Computed values

According to MS1, SrCaCdAsSb (Cmc21, #36) has a theoretical band gap of 0.8 eV.